Compound & Space group & Theory & Result & measured \\
\hline
Pd$_5$B$_2$ & C2/c, #15 & r²SCAN & intrinsic resistivity at 300 K 19 μΩ-cm & resistivity 26 μΩ cm (293 K) \\
V$_3$Ga$_2$O$_8$ & C2/c, #15 & r²SCAN+U & heat of formation -2.4 eV/atom & - \\